AuGaSTe (R3m) by r2SCAN+rVV10 => DOS near EF (about ±0.2 eV) 0.099 states/eV per atom
TiSnSi2O8 (P3), at 4.5 GPa by HSEsol => calculated min. direct gap 5.468 eV
RuNi3Ge4 (Pm), +3.6% uniaxial strain along [001], other dimensions held by r2SCAN => DOS near EF (about ±0.2 eV) 0.264 states/eV per atom
HfTiNi2Sn2 (Pmn21), +4.5% biaxial strain in the (100) plane, other dimensions held by HSE03 => calculated min. direct gap 0.242 eV
chalcopyrite silver indium selenide by MACE-MPA-0 (machine-learned potential) => lowest optical-branch frequency at the BZ center (negative for an imaginary mode) 27.53 cm-1
VTi3Si8 (Amm2) by rSCAN => DOS near EF (about ±0.4 eV) 0.349 states/eV per atom
WN (tungsten mononitride) (P6_3/mmc), -4.5% biaxial strain in the (0001) plane by PBEsol => relative change in the (0001) interplanar spacing 2.732 %
NaSrLaTeO6 (F-43m) by PBE (remark: doubtful) => hole effective mass (harmonic mean over directions) 1.319 m_0